Compound  Space group  System  Method  Remark  Result
MgCd$_{2}$Se$_{3}$  #8  P$_\text{Se}$ center (site 2 of 6), substitution level 1/12  PBEsol  doubtful: it relaxed to a cell whose proportions differ from the given one's by over 8%  ΔE$_{sub}$ 2.21 eV
Sc$_{2}$Co$_{2}$Zn  #71  -  HSE06  -  electronic density of states near the Fermi level (within about 0.2 eV) 0.454 states/eV per atom